According to r²SCAN, Pb2ZrSnO6 in R3m (pressurized to 7.5 GPa) has a computed band gap of 3.42 eV.
At the PBE+D3(BJ) level, V2SSe3 in P3m1 (using the Mo2SSe3 cell parameters) shows a computed band gap of 0.00 eV.